First-principles data

r²SCAN+rVV10 gives the band of the Mo-O stretch of O bonded to Mo and Ru (one mode per cell) at the reacting site after the step MoO2Cl2 → MoO2Cl* + Cl* on Ru(0001), with a quarter layer of O in hcp hollows (2×2) (1.0 nm² cell) (remark: not checked against measurements; the product may have lower forms) an integrated IR absorption intensity per cell, polarised along the surface normal of 1.4 km/mol.
PBEsol gives the band of the O-H stretch of hydrogen-bonded OH bonded to Si (one mode per cell) at the reacting site before the step O-H* + O-HfI3* → (O)2HfI2* + HI (earlier: HfI4 binds at O-H and loses I as HI) on amorphous SiO₂ surface with 4.1 OH groups per nm² (cell area 1.5 nm²) (remark: not checked against measurements; one small patch, and a learned potential made the glass; rough, from few k-points) an IR intensity per cell summed over both in-plane directions of 1700 km/mol.